Calculated properties

- RbLiCdO2 (rubidium lithium cadmium oxide) [C2/m]: r2SCAN volume per atom 16.2 Å³/atom
- LiCl (lithium chloride) [P6_3mc]: r2SCAN shear modulus of elasticity 9 GPa, tensile modulus 25 GPa [measured: LiCl (Fm-3m): shear modulus 19.3 GPa; LiCl (NaCl structure, Fm-3m): Young's modulus 47.97 GPa (polycrystal, 298 K, Voigt-Reuss-Hill average of single-crystal constants, from single-crystal elastic constants)]